formula  case  theory  remark  shortest bond length Rh-Rh [Å]  longest bond length Rh-Rh [Å]  bond length Rh-O (to the adsorbate) [Å]
bare Rh(111)  surface Rh atom (bonded to 9 Rh, and to O of the adsorbate; level with the adsorbate-free surface's top heavy atom) beside intact adsorbed RuO4, coverage 1.01 per nm²  r2SCAN+rVV10  partly dissociated, with a bond stretched by over 18%; at best metastable, as a reacted form is lower  2.62  2.73  2.35